| Formula | Case | Functional | Remark | log10 of the uptake selectivity for Cu(111) over Si3N4 (ratio of rates) at 150 °C | log10 of the uptake selectivity for Cu(111) over Si3N4 (ratio of rates) at 250 °C |
|---|---|---|---|---|---|
| bare Cu(111) surface versus an amorphous Si3N4 surface with 4.3 NH2 per nm² and 4.3 NH per nm² | initial uptake of Si(NCO)4 with no inhibitor, precursor at 10 Pa | transition-state theory on r2SCAN+rVV10 (no better than guessing on published processes) | this method missed its lab check on sticking probabilities; first steps on ideal surfaces, not a film's selectivity; one patch of a glass that a learned potential made; the slab has a lower form; this approach missed its lab check on selectivity; uptake on Cu(111) may be too high | -7.3 | -5.7 |